First-principles data

LDA predicts that a neutral carbon vacancy (site 1 of 3) in monoclinic V₆C₅ (C2/m, no. 12) (33-site supercell) has a D(E) averaged from about 0.4 eV below to about 0.4 eV above EF of 0.517 states/eV per atom.

optB88-vdW predicts that a neutral boron-on-nickel antisite defect (12-fold site) in trigonal B1 Ni6 Si2 (P31m, no. 157) (27-site supercell) has a D(E) averaged from about 0.4 eV below to about 0.4 eV above EF of 0.320 states/eV per atom.

N12 gives manganese at the indium position in CsCl-type RhIn (Pm-3m, no. 221) (on 1 of 16 sublattice sites) a D(E) averaged from about 0.4 eV below to about 0.4 eV above EF of 0.480 states/eV per atom, a spin polarisation in the vicinity of the Fermi level of -1.06 %, a net spin magnetization integrated over the cell of 4.61 μ_B and a maximum atom-resolved spin moment of 3.758 μ_B.

HSE06 gives antimony at the palladium position (site 2 of 2) in orthorhombic Al1 Pd2 (Pnma, no. 62) (on 1 of 16 sublattice sites) a D(E) averaged from about 0.4 eV below to about 0.4 eV above EF of 0.193 states/eV per atom.

mBEEF predicts that cubic Al1 C1 Ti3 (Pm-3m, no. 221) has a D(E) averaged from about 0.4 eV below to about 0.4 eV above EF of 0.644 states/eV per atom.

rVV10 predicts that magnesium at the titanium position in monoclinic Te4 Ti1 Zr1 (P2/m, no. 10) (on 1 of 4 sublattice sites) has a D(E) averaged from about 0.4 eV below to about 0.4 eV above EF of 0.393 states/eV per atom.

r2SCAN+D4 gives zinc at the gold position (6-fold site) in hexagonal Au5 La1 (P6/mmm, no. 191) (10% Zn doping) a D(E) averaged from about 0.4 eV below to about 0.4 eV above EF of 0.551 states/eV per atom.

r2SCAN predicts that the neutral oxygen interstitial in rhombohedral Mo1 W1 (R3, no. 146) (32-site supercell) has a D(E) averaged from about 0.4 eV below to about 0.4 eV above EF of 0.537 states/eV per atom.

PBEsol predicts that a neutral carbon vacancy in tetragonal C1 La1 Si2 V2 (P4/mmm, no. 123) (24-site supercell) has a D(E) averaged from about 0.4 eV below to about 0.4 eV above EF of 0.745 states/eV per atom.

PBEsol gives Ti2GaC (R-3m) a D(E) averaged from about 0.4 eV below to about 0.4 eV above EF of 0.404 states/eV per atom.

HSE06 predicts that silicon at the arsenic position (9-fold site) in hexagonal As4 Ca1 Rh6 (P-6m2, no. 187) (on 1 of 12 sublattice sites) has a D(E) averaged from about 0.4 eV below to about 0.4 eV above EF of 0.336 states/eV per atom.

r2SCAN+D3(BJ)-ATM gives zinc at the indium position in orthorhombic In1 N2 Zr4 (Cmcm, no. 63) (on 1 of 4 sublattice sites) a D(E) averaged from about 0.4 eV below to about 0.4 eV above EF of 0.362 states/eV per atom.